compound, space group, case, theory, remark, result
trigonal ScGe2SbTe5, "P3m1, #156", -, DFT (LDA), -, mean electron effective mass 0.29 electron masses
orthorhombic CoNi3Si2, "Pmc21, #26", +1.5% shear strain between [100] and [010], DFT (LDA), -, density of states within about 0.4 eV of the Fermi level 0.492 states/eV per atom; energy relative to the unstrained cell 0.692 meV/atom; shear stress 1.442 GPa
tetragonal CoPtCuNi, "P4mm, #99", -, PET-OMat-S (machine-learned potential), without LO-TO splitting, highest zone-center phonon frequency 257 cm⁻¹
cubic ordered Ta3Ge0.5Si0.5, "Pm-3, #200", +0.5% biaxial strain in the (110) plane, DFT-PBEsol, -, "density of states within about 0.2 eV of the Fermi level 1.040 states/eV per atom; energy relative to the unstrained cell 0.664 meV/atom; mean in-plane stress, positive in tension 1.514 GPa"
orthorhombic TiFeCoNi, "Pmm2, #25", -, DFT-PBEsol, -, density of states within about 0.2 eV of the Fermi level 0.935 states/eV per atom; mean Fermi velocity 2.455 10⁵ m/s; spin polarisation near the Fermi level -56.17 %; largest spin moment on one atom 2.478 μB
W2Mo5, C2/m, -1.5% uniaxial strain along [001], DFT-PBEsol, -, longest distance from Mo to its first shell of neighbours 2.737 Å; mean transverse strain 0.483 %
orthorhombic PbCrSn, "C222, #21", -, DFT-PBE, -, "calculated gap between filled and empty bands at the mesh's k-points, which can be wider than the band gap (0 if under 0.1 eV) 0.00 eV"
orthorhombic ordered Al0.5Ga0.5BN2, "Amm2, #38", +1% uniaxial strain along [001], MACE-MPA-0 (machine-learned potential), -, volume 8 Å³ per atom
VHfCN, P4/mmm, -1% biaxial strain in the (001) plane, DFT-PBE, doubtful, spin polarisation near the Fermi level 9.05 %; largest spin moment on one atom 0.200 μB; energy relative to the unstrained cell 4.149 meV/atom
GeS, -, "two-dimensional (2D) nanosheet, +0.5% biaxial strain in its plane", PBEsol+D3(BJ), doubtful: it relaxed to a cell whose proportions differ from the given one's by over 8%, "energy relative to the unstrained cell 0.464 meV/atom; mean in-plane stress, positive in tension 0.436 N/m"
rhombohedral Li2NbBiO6, "R-3, #148", -, mBJ, -, calculated band gap 2.0 eV
elpasolite Rb2KFeF6, -, on the lattice of Rb2KScF6, DFT-PBEsol, -, net magnetic moment 0.5 μB per atom